## LaBi3In4O12 (Pm, no. 6)
LAK results
remark: doubtful: it includes the strain energy of another functional's geometry
enthalpy of formation: -1.97 eV/atom

## SrNiAl2 (R3m, no. 160)
HSE06 results
remark: doubtful: it includes the strain energy of another functional's geometry
enthalpy of formation: -0.37 eV/atom

## MgZnHfO4 (Cm, no. 8)
r²SCAN results
enthalpy of formation: -2.94 eV/atom

## Sr2RuH6 (Fm-3m, no. 225)
PET-OMAD-S (machine-learned potential) results
enthalpy of formation: -0.64 eV/atom